{"formula": "clean amorphous InGaZnO4 surface", "case": "surface Ga atom (bonded to 3 O, and to N of the adsorbate; 1.9 Å below the adsorbate-free surface's top heavy atom) beside reacted ZrCp(NMe2)3 (split into C9H17N2Zr (on O and Zn) and C2H6N (on Ga)), adsorbed at a surface density of 0.86 × 10¹⁴ per cm²", "xc": "HSE06 ΔSCF on r2SCAN+rVV10 geometries", "remark": "its lab check passed, but had no case like this; one small patch, and a learned potential made the glass; other products may be lower", "Ga 2p3/2 CLS relative to the substrate component [eV]": -0.25}